TiTlNa2Cl6 (space group P1) / r²SCAN+U+rVV10 / enthalpy of formation -1.8 eV/atom
AuNbTi2C (space group P4/mmm) / r2SCAN meta-GGA / enthalpy of formation -0.6 eV/atom
AuNi2FeN (space group P4/mmm) / r2SCAN meta-GGA / enthalpy of formation -0.1 eV/atom
SrICl (space group P21/m) / r²SCAN+rVV10 / enthalpy of formation -2.4 eV/atom
In3Tl2CsF12 (space group R-3m) / r2SCAN meta-GGA / enthalpy of formation -2.7 eV/atom
Ni3Sc2Si2 (space group Pbam) / r2SCAN meta-GGA / enthalpy of formation -0.8 eV/atom
Tl3NaRb2Br6 (space group C2/m) / r²SCAN+rVV10 / enthalpy of formation -1.4 eV/atom
CaLa5Mg6 (space group Cmmm) / r2SCAN meta-GGA / enthalpy of formation -0.1 eV/atom
Ra4YMn3O12 (space group R-3m) / r²SCAN+U / enthalpy of formation -2.6 eV/atom
ZrU2Li6N6 (space group P-31m) / r2SCAN meta-GGA / enthalpy of formation -1.2 eV/atom
InCrF4 (space group C2/m) / r²SCAN+U+rVV10 / enthalpy of formation -2.6 eV/atom
Zr2AlN (space group R-3m) / r2SCAN meta-GGA / enthalpy of formation -1.1 eV/atom
ZnCuLa (space group P-62m) / r2SCAN meta-GGA / enthalpy of formation -0.3 eV/atom
monoclinic potassium gadolinium double tungstate / r2SCAN meta-GGA / enthalpy of formation -2.8 eV/atom
SnAgYS3 (space group P21/m) / r2SCAN meta-GGA / enthalpy of formation -1.1 eV/atom
Zn5Ca (space group Cmcm) / r2SCAN meta-GGA / enthalpy of formation -0.2 eV/atom [lab value: Zn5Ca (ξ, P6/mmm): formation enthalpy -138.1 kJ/mol, or -0.2386 eV/atom]